crystal & space group & case & method & computed band gap [eV] \\
\hline
GaAlNP & No. 156 & +4.5% uniaxial strain along [0001], other dimensions held & hybrid DFT (HSE06) & 0.0 \\
GaSi$_5$ & No. 187 & - & hybrid DFT (HSE06) & 0.0 \\